Simulation summary

When a zirconium-on-gallium substitution (Zr(Ga)) in beta-gallia (C2/m) (octahedrally coordinated Ga site, q = +1) is calculated with DFT-HSE06, the Zr–O distance (5th to 6th nearest O atoms) is 2.17 Å and the bond-stretching force constant k between Zr and its 5th through 6th closest O atoms is 3.6 eV/Å².

We ran CCSD(T)//PBE0-D3(BJ) on the gas-phase reaction TiF(NMe2)3 → Ti(NMe2)3 + F and found that its BDE at 298 K is 624.1 kJ mol⁻¹.

We ran PBEsol on r²SCAN geometries on an extra bismuth atom in fluorosilicate glass (SiOF) with F content of 7% (charge state -1, E_F at midgap, averaged over the lowest-energy site of each cell) (remark: not checked against measurements; the glass is a bond-switching model) and found that its E_sol (ref. bulk Bi) is 5.13 eV and its solution energy referenced to the isolated Bi atom is 2.23 eV.

When (Ba, Ta) co-doped rutile TiO2 with 1 Ba and 2 Ta on Ti sites in 16 formula units (most favorable arrangement found, P1 symmetry, no external stress) is calculated with HSE06 on r²SCAN+rVV10 geometries (remark: not checked against measurements; the rutile cell is partly reconstructed; the rutile cell can't hold a distortion that may lower it), the calculated bandgap energy is 3.58 eV.

We ran LDA on r²SCAN geometries on slip by [100] on (001) in NiSi2 (Fm-3m) (between atomic planes 1.31 Å apart, under 3% compressive strain along the plane's normal, counting the work against that constant stress) (remark: not checked against measurements) and found that its unstable stacking fault energy γ_usf with relaxation only normal to the slip plane is 1766 mJ/m².

We ran HSE06 on r²SCAN geometries on an O atom (bonded to 1 Ga and 2 Zn at 1.79 to 2.04 Å) in amorphous In-Ga-Zn oxide (In:Ga:Zn = 1:3:6) (defect-free, quenched sample 3) (remark: such values missed their lab check; a learned potential made the glass) and found that its electric quadrupole coupling constant C_Q of the O-17 nucleus is 4.72 MHz.

We ran DFT-r2SCAN on a Zn atom (bonded to 4 O; 2.89 Å from the defect) at an O vacancy holding one H (charge -1; as H on metal; the missing O was bonded to 3 In; nearest metals In at 1.9 Å, In at 1.9 Å, In at 2.0 Å, Zn at 2.9 Å and Ga at 3.5 Å) in amorphous InGaZnO4 (cooled at 3 K/ps) (remark: not checked against measurements; a learned potential made the glass; metals trap two of the electrons, and in HSE06 such forms are almost never as stable as charge +1; includes a lasting rearrangement of the glass; without the cell's charged background, about 0.2 eV higher per unit of positive charge; with the core hole its sign may differ) and found that its ΔE_B(Zn 1s, initial state) with respect to the pristine-film Zn average is -0.44 eV and its Zn 1s BE shift (initial state only, same atom, defective minus pristine) is 0.19 eV.

We ran r²SCAN+rVV10 on Al/1T-HfS2 monolayer with one upper-face S monovacancy (one Al atom, no substrate) (saddle-point geometry for through-sheet diffusion) (remark: the spin state depends on the k-mesh) and found that its Hirshfeld moment on Al is 0.01 μB and its total spin moment M_tot is 1 μB.

When the gas-phase reaction AlH2Cl → AlH + HCl is calculated with rev-vdW-DF2//PBE0-D3(BJ) (remark: the same calculation in ωB97M-V missed its lab check), the ΔH_r(T = 298 K) is 264.1 kJ mol⁻¹.

We ran rev-vdW-DF2 on CHC on NiSi(111) with mixed Ni/Si termination (lateral cell area: 1.16 nm²) (remark: not checked against measurements; the surface itself rearranges; lies above a mixture of thinner and denser layers in rev-vdW-DF2) and found that its ΔE_f per adsorbate at 7.8 nm^-2 vs. CH4(g) and H2(g), mean is 3.48 eV.

When hydrogen interstitial (H_i) in a-In-Ga-Zn-O with In:Ga:Zn = 4:1:1 (site mean) is calculated with HISS (remark: a learned potential made the glass; not checked against measurements), the lowest single-hop barrier for proton transfer to another O, charge +1 is 0.63 eV.

We ran optB88-vdW//rev-vdW-DF2 on the reaction CF3C(O)CO* → CF3CO* + CO* on Rh(211) (remark: the same calculation in rev-vdW-DF2 missed its lab check) and found that its activation barrier relative to the adsorbed reactant is 0.47 eV.

When an O atom (bonded to 3 In; 2.71 Å from the defect) at an O vacancy holding two H (charge 0; as two H on metals; the missing O was bonded to 2 In and 2 Ga; nearest metals Ga at 2.1 Å, In at 2.1 Å, Ga at 2.2 Å, In at 2.5 Å and Ga at 3.3 Å) in amorphous indium gallium oxide with an atomic In:Ga ratio of 3:1 is calculated with HSE06 on r²SCAN geometries (remark: such values missed their lab check; a learned potential made the glass), the electric quadrupole coupling constant C_Q of the O-17 nucleus is -4.45 MHz.

When [Ti(C6H4NO2)(OH)3(H2O)]⁰(aq) (distorted octahedral, singlet, ligand bound by 1 carboxyl O and 1 ring N; ligand, in any protonation state: picolinate) is calculated with B3LYP-D4/C-PCM with no outer waters, the highest normal-mode frequency (harmonic) is 3830 cm⁻¹.

When the reaction 1/2 S2(g) → S(surface) on S/Al(110) with 8.9 S atoms nm⁻² adsorbed on the originally clean surface (A = 0.90 nm² per surface cell) is calculated with RPBE//r²SCAN+rVV10 (remark: r2SCAN+rVV10 missed its lab check; a rebuilt layer, which a real surface needn't reach), the mean reaction energy between zero coverage and this coverage is -2.14 eV and the mean energy change of the reaction on going from 6.7 nm⁻² to this coverage is -1.85 eV.

When an O atom (bonded to 3 In and 1 Zn; 3.03 Å from the defect) at an O vacancy (charge 0; the missing O was bonded to 1 Ga and 2 Zn; nearest metals Ga at 1.5 Å, Zn at 1.6 Å, Zn at 1.7 Å, Zn at 3.2 Å and Ga at 3.3 Å) in amorphous In-Ga-Zn-O (In:Ga:Zn = 1:1:2) is calculated with DFT-r2SCAN (remark: such values missed their lab check; a learned potential made the glass; the sign means little, as η is near 1), the electric quadrupole coupling constant C_Q of the O-17 nucleus is -3.22 MHz and the EFG asymmetry parameter η is 0.93.

We ran PBEsol on r²SCAN geometries on Ir substituted at the Ru position in non-crystalline Ru72B28 (mean of the per-site values) (remark: not checked against measurements; a learned potential made the glass; sites were chosen for an easy hop of the host's atom) and found that its binding energy of the solute–V_Ru pair at neighbouring sites (positive = bound) is 0.08 eV and its barrier to jump into a neighbouring Ru vacancy is 0.76 eV.

We ran r²SCAN+rVV10 on an adatom of Te on free-standing monolayer 2H-MoTe2 and found that its most stable charge state for E_F at midgap is 0.00 e.

When a loss peak (mostly the scissor of NH2 bonded to Si) in the infrared difference spectrum (after less before, reacting groups only, field normal to the surface, 20 cm-1 line width) of the step N-H* + SiMe2(NMe2)2 → N-SiMe(NMe2)2* + CH4 on β-Si3N4(0001) with NH2 and NH coverages of 6.0 and 6.0 nm⁻² (A_cell = 1.5 nm²) is calculated with r²SCAN+rVV10 (remark: not checked against measurements; the product may have lower forms), the integrated IR intensity of a single line as high as the loss peak, per cell is 56 km/mol.

When SiBr3N(CH3)2 adsorbed on the (110) facet of Mo5Si3 with Si as the terminating layer is calculated with optB88-vdW//rev-vdW-DF2 (remark: the same calculation in rev-vdW-DF2 missed its lab check on binding energies), the Gibbs free energy change on adsorption (harmonic) at 200 °C and 10 Pa is 0.60 eV, the Gibbs free energy change on adsorption (harmonic) at 300 °C and 10 Pa is 0.89 eV and the Gibbs free energy change on adsorption (harmonic) at 400 °C and 10 Pa is 1.17 eV.

When the reaction Si2H6(g) + H* → SiH3* + SiH4(g) (exchange with a surface group; the molecule's Si atom gives one of its own H atoms to the leaving group, and takes the surface's) at a surface Si atom on H-covered pseudomorphic Si0.5Ge0.5(001)-2×1 with the in-plane lattice of Si, film strain −2.0% (lateral cell area of 2.36 nm²) is calculated with HSE06-D3(BJ)//r²SCAN+rVV10 (remark: not checked against measurements; one random arrangement of the alloy), the surface reaction barrier from the adsorbed reactant, E_act is 1.88 eV, the transition-state energy relative to the separated reactants is 1.32 eV, the reverse activation energy from the adsorbed products is 1.95 eV and the overall activation energy, largest rise from any state to a later one, with desorption included is 1.88 eV.

We ran ωB97M-V/SMD//B3LYP-D4 on HO2⁻-mediated Si–H bond oxidation of the Si model cluster Si(SiH3)2F–H in water (reactants plus 3 explicit H2O, etchant conc. 1 M, multistep oxidative route) (remark: this method missed its lab check; probably too high, as this functional overestimates saddles with a long O-O bond) and found that its second transition-state free energy at 25 °C for oxygen–hydrogen bond formation with hydrogen transfer and cleavage of the Si–H and O–O bonds, referenced to infinitely separated reactants is 39.3 kJ mol⁻¹.

We ran ωB97M-V//ωB97X-D3(BJ) on MoClBr4⁻(g) → MoBr4⁻(g) + Cl(g) (remark: not checked against measurements) and found that its dissociation energy at 0 K is 3.05 eV.

When an In atom (bonded to 6 O at 2.09 to 2.38 Å) in amorphous In-Ga-Zn oxide (In:Ga:Zn = 3:1:2) (defect-free, quenched sample 6) is calculated with HSE06 on r²SCAN geometries (remark: such values missed their lab check, which had only other elements; a learned potential made the glass), the nuclear quadrupole interaction constant C_Q(¹¹⁵In) is -290 MHz.